First-principles data

r2SCAN+rVV10 with HSE06 band edges run on AgScO2(0001)/SiS2(100) interface finished: valence band offset E_v(AgScO2) − E_v(SiS2) = 2.69 eV, conduction band offset E_c(AgScO2) − E_c(SiS2) = 2.33 eV
r2SCAN+rVV10 run on P-3m1 TiSe2(0001) on R-3m LaSb5O12(10-11) (remark: this method failed a lab check: work of separation) finished: ideal work of separation (W_sep) = 0.166 J/m²
r2SCAN+rVV10 run on Pnnm Zr2Se(010) on Pnma LaAsTe(100) (remark: this method failed a lab check: work of separation) finished: ideal work of separation (W_sep) = 1.18 J/m²
r2SCAN+rVV10 run on tetragonal HfO2(101)/Bi2Se3(0001) finished: ideal work of separation (W_sep) = 0.318 J/m², minimum interfacial distance = 2.95 angstrom, interface dipole Δ = 0.0585 eV
r2SCAN+rVV10 with HSE06 band edges run on R-3 CrI3(0001) on P-3m1 SrMg2Sb2(0001) finished: valence band offset E_v(CrI3) − E_v(SrMg2Sb2) = -0.946 eV, conduction band offset E_c(CrI3) − E_c(SrMg2Sb2) = -0.762 eV
r2SCAN+rVV10 run on Au(111)/Tb2O2Te(103) finished: minimum interfacial distance = 2.38 angstrom, interface dipole Δ = 1.47 eV
r2SCAN+rVV10 run on cubic CdSe(110)/InP(110) finished: ideal work of separation (W_sep) = 1.30 J/m², minimum interfacial distance = 2.51 angstrom, interface dipole Δ = 0.0765 eV
r2SCAN+rVV10 with HSE06 band edges run on vertical PtSeTe/PtTe2 heterostructure of monolayers finished: conduction band offset E_c(PtSeTe) − E_c(PtTe2) = 0.194 eV
r2SCAN+rVV10 run on YSF(10-10)/CaS(100) finished: ideal work of separation (W_sep) = 0.363 J/m², minimum interfacial distance = 2.73 angstrom, interface dipole Δ = 0.431 eV
r2SCAN with HSE06 band edges run on LaW on amorphous SiO2 (remark: a learned potential made the glass; doubtful) finished: hole Schottky barrier = 6.04 eV
DFT-r2SCAN run on Mg3Ta on top of a-HfO2 (remark: a learned potential made the glass; this method failed a lab check: effective work function on HfO₂) finished: gate electrode EWF = 3.26 eV
r2SCAN+rVV10 with HSE06 band edges run on ferroelectric orthorhombic HfO2(100)/BaSe(100) interface finished: valence band offset E_v(HfO2) − E_v(BaSe) = -2.58 eV, conduction band offset E_c(HfO2) − E_c(BaSe) = 0.796 eV
r2SCAN+rVV10 with HSE06 band edges run on SnO on BiOI finished: conduction band offset E_c(SnO) − E_c(BiOI) = 2.63 eV
r2SCAN+rVV10 run on Cu2HgSiTe4(110)/BaSnO3(110), coincidence cell 3 finished: ideal work of separation (W_sep) = 0.832 J/m², minimum interfacial distance = 1.88 angstrom, interface dipole Δ = 0.0157 eV
r2SCAN+rVV10 with HSE06 band edges run on P63/m Si3N4(0001) on R-3m MgAl2Se4(0001) finished: valence band offset E_v(Si3N4) − E_v(MgAl2Se4) = 0.144 eV, conduction band offset E_c(Si3N4) − E_c(MgAl2Se4) = 3.98 eV
r2SCAN+rVV10 with HSE06 band edges run on Nd2S3(101)/KSmS2(10-14) interface (remark: 4f levels left out) finished: valence band offset E_v(Nd2S3) − E_v(KSmS2) = 0.0518 eV, conduction band offset E_c(Nd2S3) − E_c(KSmS2) = -1.61 eV